First-principles data

When the gas-phase reaction BiMe2Ph → BiMe2 + Ph is calculated with PBE0-D3(BJ), the R(Bi-C_LG) in the reactant, LG = leaving group is 2.242 Å, the total Wiberg-Mayer bond order to the leaving ligand is 0.90, the relaxed force constant of the bond that breaks is 193 N/m, the q_Bader(leaving ligand) in the reactant is -0.36 e and the D_e (frozen fragment geometries) is 277 kJ mol⁻¹.